Simulation summary

| Formula | Symmetry | Case | Method | Theoretical smallest direct gap [eV] |
|---|---|---|---|---|
| trigonal TiSi3C4 | P3m1, No. 156 | +2.4% [0001] uniaxial strain, lateral dimensions fixed | DFT-r2SCAN | 1.514 |
| trigonal ordered ZnS0.75Se0.25 | P3m1, No. 156 | - | DFT (LDA) | 1.385 |